r2SCAN meta-GGA predicts that interstitial Au in amorphous W₃₉Si₂₃N₃₈ (atom relaxed after insertion at the largest voids, unweighted mean over sites) (remark: this method missed its lab check; a learned potential made the glass; the glass settled further at some sites; single hops understate the barrier to diffusion) has a single-hop diffusion barrier, easiest hop of 2.29 eV and an insertion energy at the transition state of the easiest hop, with respect to bulk Au of 3.04 eV. r2SCAN on HSE06 geometries predicts that Co replacing Si in sinoite (N₂OSi₂) (charge +1, spin 3, about C1 symmetry, nucleus: Si with 1 O at 1.63 Å and 3 N at 1.71 Å, 3.18 Å from the atom with the most spin) has a Voronoi spin population of the atom of 0.008 electrons.